Simulation summary

## Sn2ZrC3 in Imm2, no. 44
GGA-PBEsol results
min. optical phonon freq. at Γ (imag. as negative): 117.0 cm⁻¹